Computed values

Task: estimate the r²SCAN+U+rVV10 shifted to the HSE06 gap result for MgMn2I6 in C2/m.
Answer: onset of direct absorption at 1 per μm 4.03 eV, calculated onset above band gap 0.57 eV, onset of direct absorption at 10 per μm 4.53 eV, direct absorption at 589 nm 0.00 per μm and efficiency of an ideal solar cell 0.5 μm thick by direct absorption 0.1 %